| compound | symmetry | functional | atomic volume [Å³ per atom] |
|---|---|---|---|
| monoclinic InSe | C2/m | r2SCAN+rVV10 | 26.6 |
| C24H36F3NO2 | P1 | r2SCAN+rVV10 | 8.2 |
| K4CuP2S8 | P-1 | r2SCAN+rVV10 | 25.1 |
| Sr2Pd4Sb3 | Cmce | r2SCAN meta-GGA | 22.1 |
| Ca6Al2Bi | Immm | r2SCAN meta-GGA | 32.6 |
| SrAlSi2 | P-3m1 | r2SCAN meta-GGA | 22.9 |
| MgHf3Ru4 | P4/mmm | r2SCAN meta-GGA | 16.4 |
| LaYZnGa | F-43m | r2SCAN meta-GGA | 24.8 |
| CoIr5Ga6 | Cmmm | r2SCAN meta-GGA | 13.6 |
| Bi2SnSe4 | R-3m | r2SCAN+rVV10 | 28.4 |
| Pt2SnGe | Pmmn | r2SCAN meta-GGA | 18.6 |
| Sc3ZrPt12 | P4/mmm | r2SCAN meta-GGA | 15.9 |